[RPBE//rev-vdW-DF2] the reaction CHCHCHCCCHO* + O* → CHCHCHCCCO* + OH* on Ru(10-11): activation barrier from the separately adsorbed reactants = 2.07 eV
[rev-vdW-DF2] adsorbed HBr + adsorbed O → adsorbed OH + adsorbed Br over Mo(111) (remark: this method missed its lab check): activation barrier from the separately adsorbed reactants = 0.02 eV